Meep, on r2SCAN+U with the gap of HSE06 run on CuNbO3 (R3c) finished: wire-grid polarizer extinction ratio at 248 nm = 14.8 dB, TM transmittance of the wire-grid polarizer at 248 nm = 61 %
Meep, on r2SCAN+rVV10 with the gap of HSE06 run on Li2ZnSnTe4 (#82) finished: wire-grid polarizer extinction ratio at 248 nm = 44.3 dB, TM transmittance of the wire-grid polarizer at 248 nm = 41 %
Meep, on r2SCAN run on Ba4Pb3Ti4Nb4O24 (#215) finished: wire-grid polarizer extinction ratio at 248 nm = 51.6 dB, TM transmittance of the wire-grid polarizer at 248 nm = 41 %
Meep, on r2SCAN+U with the gap of HSE06 run on Ni3PdPt2O9 (#158) finished: wire-grid polarizer extinction ratio at 248 nm = 40.5 dB, TM transmittance of the wire-grid polarizer at 248 nm = 43 %
Meep, on r2SCAN+D4 run on Hf4AsN4Br2 (#160) finished: wire-grid polarizer extinction ratio at 248 nm = 44.5 dB, TM transmittance of the wire-grid polarizer at 248 nm = 41 %
Meep, on r2SCAN run on La6Ni6P17 (#217) finished: wire-grid polarizer extinction ratio at 248 nm = 35.2 dB, TM transmittance of the wire-grid polarizer at 248 nm = 44 %
Meep, on r2SCAN run on Sc2HfC2O (#164) finished: wire-grid polarizer extinction ratio at 248 nm = 38.9 dB, TM transmittance of the wire-grid polarizer at 248 nm = 43 %
Meep, on r2SCAN+rVV10 with the gap of HSE06 run on Bi12Ir15Sb5S16 (#146) finished: wire-grid polarizer extinction ratio at 248 nm = 37.7 dB, TM transmittance of the wire-grid polarizer at 248 nm = 44 %
Meep, on r2SCAN+D4 with the gap of HSE06 run on Pt2ThS4 (#88), gap: HSE06, wavelength: 248, period: 100, width: 30, height: 150 finished: wire-grid polarizer extinction ratio at 248 nm = 46.7 dB, TM transmittance of the wire-grid polarizer at 248 nm = 41 %
Meep, on r2SCAN run on MgRu3B4 (#176) finished: wire-grid polarizer extinction ratio at 248 nm = 31.3 dB, TM transmittance of the wire-grid polarizer at 248 nm = 47 %
Meep, on r2SCAN with the gap of HSE06 run on LiSrPbReO6 (#146) finished: wire-grid polarizer extinction ratio at 248 nm = 18.2 dB, TM transmittance of the wire-grid polarizer at 248 nm = 44 %
Meep, on r2SCAN with the gap of HSE06 run on Cu3GaTe2I2 (#115) finished: wire-grid polarizer extinction ratio at 248 nm = 49.5 dB, TM transmittance of the wire-grid polarizer at 248 nm = 40 %
Meep, on r2SCAN with the gap of HSE06 run on Na16In4GeTe12 (I23) finished: wire-grid polarizer extinction ratio at 248 nm = 41.6 dB, TM transmittance of the wire-grid polarizer at 248 nm = 43 %
Meep, on r2SCAN run on LaAgO3 (#167) finished: wire-grid polarizer extinction ratio at 248 nm = 3.9 dB, TM transmittance of the wire-grid polarizer at 248 nm = 76 %
Meep, on r2SCAN with the gap of G0W0@r2SCAN run on β-PbO (#57), gap: G0W0, wavelength: 248, period: 100, width: 30, height: 150 finished: wire-grid polarizer extinction ratio at 248 nm = 38.9 dB, TM transmittance of the wire-grid polarizer at 248 nm = 38 %
an index that was given by hand run on CsRbCd3Te4 (#46), gap: HSE06, wavelength: 248, period: 100, width: 30, height: 150 (remark: with an index that was given by hand) finished: wire-grid polarizer extinction ratio at 248 nm = 61.1 dB, TM transmittance of the wire-grid polarizer at 248 nm = 41 %, film RI at 248 nm = 2.76, thin-film extinction coefficient (k) at λ = 248 nm = 1.61
Meep, on r2SCAN run on BaTa3Nb5O14 (#26), gap: own, wavelength: 248, period: 100, width: 30, height: 150 finished: wire-grid polarizer extinction ratio at 248 nm = 35.9 dB, TM transmittance of the wire-grid polarizer at 248 nm = 40 %
Meep, on r2SCAN with the gap of HSE06 run on In5Nb11O30 (#160) finished: wire-grid polarizer extinction ratio at 248 nm = 38.9 dB, TM transmittance of the wire-grid polarizer at 248 nm = 41 %
an index that was given by hand run on MoO3 (R-3c), gap: HSE06, wavelength: 248, period: 100, width: 30, height: 150 (remark: with an index that was given by hand) finished: wire-grid polarizer extinction ratio at 248 nm = 42.0 dB, TM transmittance of the wire-grid polarizer at 248 nm = 42 %, film RI at 248 nm = 2.69, thin-film extinction coefficient (k) at λ = 248 nm = 1.90
Meep, on r2SCAN with the gap of HSE06 run on KBaPb2Hf2TiTaS12 (#6) finished: wire-grid polarizer extinction ratio at 248 nm = 53.0 dB, TM transmittance of the wire-grid polarizer at 248 nm = 42 %
Meep, on r2SCAN with the gap of HSE06 run on SrPbMgMoO6 (#82) finished: wire-grid polarizer extinction ratio at 248 nm = 25.4 dB, TM transmittance of the wire-grid polarizer at 248 nm = 44 %
Meep, on r2SCAN run on Co8Sn (I4/mmm) finished: wire-grid polarizer extinction ratio at 248 nm = 18.1 dB, TM transmittance of the wire-grid polarizer at 248 nm = 42 %
Meep, on r2SCAN+rVV10 with the gap of HSE06 run on La2Bi12O14(TeO3)4TeSe2 (#42) finished: wire-grid polarizer extinction ratio at 248 nm = 58.9 dB, TM transmittance of the wire-grid polarizer at 248 nm = 41 %
Meep, on r2SCAN+rVV10 with the gap of HSE06 run on AgBi8Cu7O8S8 (#115) finished: wire-grid polarizer extinction ratio at 248 nm = 57.1 dB, TM transmittance of the wire-grid polarizer at 248 nm = 40 %